{"formula": "SnO2", "sg": "P63mc", "case": "sheet, 5 layers", "xc": "rev-vdW-DF2", "electron band mass [mₑ]": 0.27}
{"formula": "Li3 Nb1 S3 Te1", "sg": "R3m", "xc": "DFT (PBEsol)", "electron band mass [mₑ]": 1.70}
{"formula": "As4 Cd2 Ge1 Si1", "sg": "I-4", "xc": "r2SCAN meta-GGA", "electron band mass [mₑ]": 0.05}
{"formula": "Pt1 Se4 Sn1", "case": "2D form", "xc": "DFT (PBE)", "electron band mass [mₑ]": 0.46}